DFT results

triclinic Cu1 F8 Na1 Pd2 in P-1 by r2SCAN shifted to the HSE06 gap → principal refractive index at 589 nm (45° from b) 1.40, refractive index at 589 nm at 31° to the c axis 1.66, refractive index for 589 nm light polarised at an angle of 40° to the a-axis 2.29
monoclinic lithium triniobate in P21/c by r2SCAN shifted to the HSE06 gap → refractive index for 589 nm light polarised at an angle of 35° to the a-axis 2.23, n_b(589 nm) 2.33, refractive index at 589 nm at 18° to the c axis 2.34
tetragonal Ga1 Pt2 Sb1 Ti2 in I-42d by r2SCAN shifted to the HSE06 gap → n_o(589 nm) 5.67, index of refraction along c at a wavelength of 589 nm 5.54
tetragonal F19 Ga3 Pb5 in I4cm by r2SCAN shifted to the HSE06 gap → n_o(589 nm) 1.71, index of refraction along c at a wavelength of 589 nm 1.69
triclinic C10H3Br2Cl2IN2 in P1 by r2SCAN+rVV10 shifted to the HSE06 gap → 589 nm index of refraction with vibration direction approximately normal to (100) 1.86, principal refractive index at 589 nm (7° from b) 1.98, refractive index at 589 nm at 4° to the c axis 2.02
orthorhombic Al1 F5 Sn1 in Immm by r2SCAN shifted to the HSE06 gap → refractive index n_a at 589 nm 1.66, n_b(589 nm) 1.62, index of refraction along c at a wavelength of 589 nm 1.60
triclinic Ba1 Hf15 O31 in P1 by r2SCAN shifted to the HSE06 gap → refractive index for 589 nm light polarised at an angle of 35° to the a-axis 2.11, index of refraction at 589 nm almost perpendicular to the ab-plane 2.12, principal refractive index at 589 nm (38° from b) 2.16
rhombohedral O4 Pu1 Yb1 in R-3m by r2SCAN shifted to the HSE06 gap → n_o(589 nm) 2.34, index of refraction along c at a wavelength of 589 nm 2.54
tetragonal Cr1 K2 Na1 O4 in I-4 by r2SCAN+U shifted to the HSE06 gap → n_o(589 nm) 1.76, index of refraction along c at a wavelength of 589 nm 1.75
hexagonal As2 Ba1 O6 in P63/mcm by r2SCAN shifted to the HSE06 gap → n_o(589 nm) 1.83, index of refraction along c at a wavelength of 589 nm 1.82
monoclinic Ac2 Fe1 Mg1 O6 in C2/m by r2SCAN+U shifted to the HSE06 gap → refractive index at 589 nm normal to the bc plane 1.82, n_b(589 nm) 2.86, index of refraction along c at a wavelength of 589 nm 2.98
TeO2 in Pnma by r2SCAN+rVV10 shifted to the HSE06 gap → refractive index n_a at 589 nm 2.41, n_b(589 nm) 2.46, index of refraction along c at a wavelength of 589 nm 2.06; vs measured: TeO2 (P41212): refractive index 2.26 (in the basal plane); TeO2 (tetragonal, P41212): refractive index 2.4119 (single crystal, at 632.8 nm, along c, 293 K)
CaCo2(P2O7)2 in P1 by r2SCAN+U shifted to the HSE06 gap → refractive index at 589 nm at 28° to the c axis 1.84, refractive index for 589 nm light polarised at an angle of 41° to the a-axis 2.02, principal refractive index at 589 nm (29° from b) 2.20
Na2BaPuCl8 in P2/m by r2SCAN+rVV10 shifted to the HSE06 gap → n_b(589 nm) 1.99, refractive index at 589 nm normal to the ab plane 2.04, refractive index n_a at 589 nm 2.07
monoclinic Cl6 Fe2 Sn1 in C2/m by r2SCAN+U shifted to the HSE06 gap → refractive index for 589 nm light polarised at an angle of 11° to the a-axis 2.07, n_b(589 nm) 2.08, refractive index at 589 nm at 12° to the c axis 2.09
BaBi7Ti6O24 in P1 by r2SCAN shifted to the HSE06 gap → principal refractive index at 589 nm (20° from b) 2.51, refractive index at 589 nm at 39° to the c axis 2.56, refractive index for 589 nm light polarised at an angle of 32° to the a-axis 2.66